First-principles data

4H-SiC, B atom occupying a C lattice site paired with an As atom occupying a Si lattice site, 4H polytype, charge +1, spin 1/2, on the quasi-cubic site of C and the quasi-cubic site of Si, about C1 symmetry, nucleus: C with 4 Si at 1.89 to 1.91 Å, 3.07 Å from the atom with the most spin, mean of 2 alike; HSE (remark: probably depends on the cell's size); isotropic ¹³C hyperfine coupling a: 13.9 MHz; axial ¹³C hyperfine coupling b (A∥ = a + 2b): 11.2 MHz; net spin on the atom (in its Voronoi cell): 0.101 electrons; net s spin on the atom (in its PAW sphere): 0.004 electrons; net p spin on the atom (in its PAW sphere): 0.061 electrons
diamond (C), Si at a substitutional site paired with Mg at a substitutional site, charge -1, spin 1/2, about Cs symmetry, nucleus: C with 3 C at 1.45 to 1.53 Å and 1 Mg at 1.83 Å, 2.3 Å from the atom with the most spin; PBEsol on HSE06 geometries; isotropic ¹³C hyperfine coupling a: 97.0 MHz; axial ¹³C hyperfine coupling b (A∥ = a + 2b): 32.4 MHz; net spin on the atom (in its Voronoi cell): 0.263 electrons